Simulation summary

ZrSi5C4Ge2 (R3); LDA; harmonic mean of the directional hole effective masses 0.457 mₑ
ScIn2GaO6 (R3); PBEsol (remark: doubtful); harmonic mean of the directional hole effective masses 1.647 mₑ